First-principles data

orthorhombic scandium magnesium silicide (Sc3MgSi) (Cmcm, no. 63) / r2SCAN (remark: the magnetic order is undecided) / maximum local moment m_max 0.29 μB / spontaneous magnetization 0.16 T / modulus of the electron spin polarization P(E_F) 8 % / ferromagnetic stabilization energy relative to the lowest competing magnetic order 3 meV per magnetic atom
monoclinic tungsten germanide (W3Ge2) (C2/m, no. 12) / r2SCAN / total magnetic moment per atom 0.00 μ_B/atom
rhombohedral strontium germanide (SrGe4) (R-3m, no. 166) / r2SCAN+rVV10 / mean atomic volume 24.2 Å3/atom
trigonal ordered GeSe0.5S0.5 (P3m1, no. 156) / rev-vdW-DF2 / formation energy per atom -0.22 eV per atom